amorphous multicomponent oxide with In, Ga and Zn cations in a mole ratio of 2:1:1, O atom (bonded to 3 In and 1 Ga; 2.92 Å from the defect) at an O vacancy (charge +2; the missing O was bonded to 2 In and 1 Ga; nearest metals In at 2.2 Å, Ga at 2.9 Å, Zn at 3.2 Å, In at 3.4 Å and Ga at 3.8 Å); HSE06 on r2SCAN geometries (remark: such values missed their lab check; a learned potential made the glass); nuclear quadrupole coupling constant C_Q of ¹⁷O: -2.84 MHz
reaction of adsorbed cyclo[C(CHCH3)CHCHCHCH] with adsorbed O to adsorbed cyclo[C(CHCH2)CHCHCHCH] and OH on Mo(110); RPBE//rev-vdW-DF2; E_act vs. separately adsorbed reactants: 1.20 eV
SiBr4 adsorbate on a hydroxylated monoclinic HfO2(-111) surface with terminal and bridging OH coverages of 2.3 and 2.3 per nm², respectively, coverage 0.76 per nm², intact; RPBE-D3//r2SCAN+rVV10 (remark: not checked against measurements; partly dissociated, with a bond stretched by over 18%; distant slab atoms move, so it may depend on the cell's size; at best metastable, as a reacted form is lower in r2SCAN+rVV10); energy of adsorption, negative when adsorption is favorable: -0.89 eV
clean Ru(0001), W atom (in F4W; bonded to 4 F, and to Ru of the surface) of the adsorbed product of the step WF5* → WF4* + F* (earlier: WF6 dissociates at its bond to F), coverage 0.99 per nm²; RPBE ΔSCF on r2SCAN+rVV10 geometries (remark: not checked against measurements; the product may have lower forms; less sure for a transition metal in a compound); W 4f7/2 binding energy shift relative to W bonded to 6 F in gas-phase WF6, with the work function of the adsorbate-free surface added: -6.77 eV